With r²SCAN+D4, we obtain for copper tungsten selenide (Cu2WSe4) (I-42m) a magnetic moment of 0.00 Bohr magnetons per atom.
With r2SCAN, we obtain for TlIn3I4 (Pm) a magnetic moment of 0.00 Bohr magnetons per atom.
With r2SCAN, we obtain for rock-salt LiCl (Fm-3m) a magnetic moment of 0.00 Bohr magnetons per atom.
With r2SCAN, we obtain for BiPdTe (P2_13) a magnetic moment of 0.00 Bohr magnetons per atom.
With r2SCAN, we obtain for Hf3TcNi2Sb3 (I-4m2) a magnetic moment of 0.00 Bohr magnetons per atom.
Calculations on BaMgGe (P4/nmm) with r²SCAN+rVV10 yield a magnetic moment of 0.00 Bohr magnetons per atom.
Calculations on CaZr2S3 (P-3m1) with r²SCAN+rVV10 yield a magnetic moment of 0.00 Bohr magnetons per atom.
Calculations on LiAu2Bi (Cmcm) with r2SCAN yield a magnetic moment of 0.00 Bohr magnetons per atom.
Calculations on NbWO2Cl4 (Cm) with r²SCAN+rVV10 yield a magnetic moment of 0.00 Bohr magnetons per atom.
Calculations on KCrSbO6 (P2/c) with r2SCAN yield a magnetic moment of 0.00 Bohr magnetons per atom.
Calculations on Rb2PdH2 (Fdd2) with r2SCAN yield a magnetic moment of 0.00 Bohr magnetons per atom.
With r²SCAN+D4, we obtain for baddeleyite-type tantalum oxynitride a magnetic moment of 0.00 Bohr magnetons per atom.